Calculated properties

RPBE at r2SCAN's lattice predicts that the (La<sub>Al</sub>–C<sub>Al</sub>) defect complex in α-Al<sub>2</sub>O<sub>3</sub> in R-3c, no. 167 (q = -2, point group C1) has an average distance between the defect C atom and 2 neighboring O atoms of 1.431 Å.